DFT results

Compound, System, Method, Remark, Shortest bond from adsorbate Ru to surface Al [Å], Shortest bond from adsorbate O to surface Al [Å], Longest C-C bond length within the adsorbate [Å], Longest Ru-O bond length within the adsorbate [Å], Longest C-O bond length within the adsorbate [Å], Longest Ru-C bond length within the adsorbate [Å]
Ru(acac)2 adsorbed on Al-terminated RuAl(100) precovered with 13.6 O per nm², "1.61 nm² cell, acac: acetylacetonate", rev-vdW-DF2, the surface itself rearranges; the layer rearranges into a lower form than its reference; an adsorbed state may be short-lived; the layer has a lower arrangement that the search missed; the search may have missed a lower arrangement of the layer; may include a further rebuilding of the surface, 2.88, 1.83, 1.50, 2.12, 1.34, 2.19